Crystal	Space group	Functional	m_e* (∥ ab) [m₀]	m_e* along c [m₀]
BaTmPuO6	P-31c	DFT-r2SCAN	18	26